DFT results

Q: What does r2SCAN give for a Zn atom (bonded to 4 O; 2.63 Å from the defect) at an O vacancy (charge +2; the missing O was bonded to 2 In, 1 Ga and 1 Zn; nearest metals Ga at 2.1 Å, In at 2.4 Å, Zn at 2.6 Å, In at 2.8 Å and Zn at 3.2 Å) in amorphous InGaZnO4 (remark: such values missed their lab check; a learned potential made the glass; includes a lasting rearrangement of the glass)?
A: The quadrupole coupling C_Q of ⁶⁷Zn is 28.9 MHz and the field-gradient asymmetry η is 0.50.